Calculated properties

With transition-state theory on HSE06-D3(BJ)//r²SCAN+rVV10 (no better than guessing on published processes), we obtain for the initial uptake of GeCl4 with no inhibitor on (2×1)-reconstructed Si0.5Ge0.5(100) with every dimer atom capped by one Cl, versus a-SiO2 bearing 4.1 OH nm⁻² (precursor at 10 Pa) (remark: r2SCAN+rVV10 missed its lab check on sticking probabilities; first steps on ideal surfaces, not a film's selectivity; one patch of a glass that a learned potential made; the limits are for a further step that takes 1 s or no time; the reference surface relaxed to a lower form; the slab has a lower form; this approach missed its lab check on selectivity; uptake on Cl-terminated SiGe may be too low; uptake on SiO2 may be too high) a lower-bound Δlog₁₀(uptake rate) at 500 °C (Cl-terminated SiGe minus SiO2) of -14.5, a lower-bound Δlog₁₀(uptake rate) at 600 °C (Cl-terminated SiGe minus SiO2) of -14.3, an upper limit of log10 uptake-rate selectivity for Cl-terminated SiGe over SiO2 at 500 °C of -13.3 and an upper limit of log10 uptake-rate selectivity for Cl-terminated SiGe over SiO2 at 600 °C of -11.7.